Computed values

We ran r2SCAN+rVV10 on the InP (110) (F-43m)/CaS (100) (Fm-3m) interface and found that its work of separation W_sep is 0.606 J/m², its shortest nearest-neighbour distance across the interface is 2.81 Å and its interface dipole Δ is 1.56 eV. When the AgGaTe2 (110) (I-42d)/AlNbO4 (20-1) (C2/m) interface is calculated with r2SCAN+rVV10, the work of separation W_sep is 0.356 J/m², the shortest nearest-neighbour distance across the interface is 1.95 Å and the interface dipole Δ is 0.682 eV. When the CdS (110) (F-43m)/Cs2PtCl6 (110) (Fm-3m) interface is calculated with r2SCAN+rVV10, the work of separation W_sep is 0.205 J/m², the shortest nearest-neighbour distance across the interface is 2.72 Å and the interface dipole Δ is -0.0420 eV. When the TaTe4 (100) (P4/mcc)/SrZnO2 (101) (Pnma) interface is calculated with r2SCAN+rVV10 (remark: this method failed a lab check: work of separation), the work of separation W_sep is 0.505 J/m². When the NiSi (011) (Pnma)/Ba3P14 (010) (P21/c) interface is calculated with r2SCAN+rVV10 (remark: this method failed a lab check: work of separation), the work of separation W_sep is 0.994 J/m². We ran r2SCAN+rVV10 on Al3Sc (111) bonded to LaOBr (001) (remark: this method failed a lab check: a work of adhesion's change between two substrates) and found that its work of separation W_sep is 0.280 J/m², its work of adhesion (limited to the metal's work of cohesion) is 0.284 J/m² and its contact angle θ is 144 deg. When Fm-3m Pt(111) on P6/mmm YGa2(0001) is calculated with r2SCAN+rVV10, the work of separation W_sep is 4.55 J/m², the shortest nearest-neighbour distance across the interface is 2.64 Å and the contact potential difference Φ(Pt) − Φ(YGa2) is 2.09 eV. We ran r2SCAN+rVV10 on the YP (100) (Fm-3m)/YPt2 (100) (Fd-3m) interface and found that its work of separation W_sep is 2.21 J/m², its shortest nearest-neighbour distance across the interface is 2.58 Å and its contact potential difference Φ(YP) − Φ(YPt2) is -0.402 eV. When the Ta (111) (Im-3m)/In4Sn3O12 (001) (P-1) interface is calculated with r2SCAN+rVV10 (remark: this method failed a lab check: work of separation), the work of separation W_sep is 4.21 J/m². When the MnIr (110) (P4/mmm)/Ir3Si4 (100) (Pnma) interface is calculated with r2SCAN+rVV10, the work of separation W_sep is 4.41 J/m², the shortest nearest-neighbour distance across the interface is 2.32 Å and the contact potential difference Φ(MnIr) − Φ(Ir3Si4) is 0.0428 eV. We ran r2SCAN+rVV10 on the Cd (0001) (P63/mmc)/Mo (111) (Im-3m) interface and found that its work of separation W_sep is 2.60 J/m², its shortest nearest-neighbour distance across the interface is 2.78 Å and its contact potential difference Φ(Cd) − Φ(Mo) is -0.0431 eV. We ran r2SCAN+rVV10 on the GdInO3 (10-10) (P63cm)/HfSiO4 (100) (I41/amd) interface and found that its work of separation W_sep is 1.65 J/m², its shortest nearest-neighbour distance across the interface is 1.97 Å and its interface dipole Δ is -1.91 eV. We ran r2SCAN+rVV10 on the Si (100) (Fd-3m)/BaSnO3 (100) (Pm-3m) interface and found that its work of separation W_sep is 2.47 J/m², its shortest nearest-neighbour distance across the interface is 1.64 Å and its interface dipole Δ is 0.964 eV. When Pnma IrSi(011) on Pnma Ni2Si(100) is calculated with r2SCAN+rVV10, the work of separation W_sep is 3.40 J/m², the shortest nearest-neighbour distance across the interface is 2.20 Å and the contact potential difference Φ(IrSi) − Φ(Ni2Si) is 0.308 eV. We ran r2SCAN+rVV10 on the Ni (110) (Fm-3m)/GeO2 (100) (P42/mnm) interface (remark: this method failed a lab check: work of separation) and found that its work of separation W_sep is 1.48 J/m². When Fm-3m Rh(111) on R-3m B13C2(0001) is calculated with r2SCAN+rVV10, the work of separation W_sep is 4.58 J/m², the shortest nearest-neighbour distance across the interface is 2.03 Å and the contact potential difference Φ(Rh) − Φ(B13C2) is 0.0697 eV. We ran r2SCAN+rVV10 on Pm-3m AuZn(100) on F-43m CdS(110) (remark: this method failed a lab check: work of separation) and found that its work of separation W_sep is 1.02 J/m². We ran r2SCAN+rVV10 on the LaTaO4 (001) (P21/c)/SiS2 (010) (Ibam) interface and found that its work of separation W_sep is 0.279 J/m², its shortest nearest-neighbour distance across the interface is 2.92 Å and its interface dipole Δ is -0.00187 eV. When the ZnGa2S4 (100) (I-4)/CdCN2 (01-12) (R-3m) interface is calculated with r2SCAN+rVV10, the work of separation W_sep is 0.232 J/m², the shortest nearest-neighbour distance across the interface is 2.81 Å and the interface dipole Δ is -0.239 eV. We ran r2SCAN+rVV10 on P-3m1 PtSe2(0001) on Fm-3m Ni(111) and found that its work of separation W_sep is 1.71 J/m², its shortest nearest-neighbour distance across the interface is 2.23 Å and its contact potential difference Φ(PtSe2) − Φ(Ni) is -0.0192 eV. We ran r2SCAN+rVV10 on the NbGe2 (0001) (P6222)/RuGa2 (010) (Fddd) interface (remark: this method failed a lab check: work of separation) and found that its work of separation W_sep is 3.48 J/m². When the Ba2Nb5O9 (001) (P4/mmm)/HfSi2 (010) (Cmcm) interface is calculated with r2SCAN+rVV10, the work of separation W_sep is 2.17 J/m² and the shortest nearest-neighbour distance across the interface is 2.14 Å. We ran r2SCAN+rVV10 on Pm-3n Nb3Sn(110) on Pnnm FeP2(010) (remark: this method failed a lab check: work of separation) and found that its work of separation W_sep is 4.56 J/m². We ran r2SCAN+rVV10 on the CuAl2 (101) (I4/mcm)/TiN (100) (Fm-3m) interface and found that its work of separation W_sep is 1.36 J/m², its shortest nearest-neighbour distance across the interface is 1.93 Å and its contact potential difference Φ(CuAl2) − Φ(TiN) is 1.77 eV.